Simulation summary

HSE06 predicts that the (110) surface of Ru4Pt3 (I4/mmm) (7.6 Å film) has a calculated band gap of 0.00 eV.
PBEsol gives an Al(Zn) center in Ir-Zn-Ga compound Ir₂Zn₂Ga (P4/mbm) (1 in 12) a substitution energy of -0.83 eV.
MACE-MPA-0 (machine-learned potential) gives ScMnFeB2 (I-4m2) a shear modulus (Hill average) of 90.53 GPa, a Young's modulus (Hill average) of 229.4 GPa, an elastic constant C11 of 227.4 GPa, an elastic constant C12 of 147.7 GPa, an elastic constant C13 of 103.1 GPa and an elastic constant C33 of 318.4 GPa.
HSE06 gives a Cl(O) center (5-fold site) in rubidium lithium chromium oxide RbLiCrO₄ (P31c) (1 in 24) a net spin moment of the cell of 1 μB and a largest spin moment on one atom of 0.922 μB.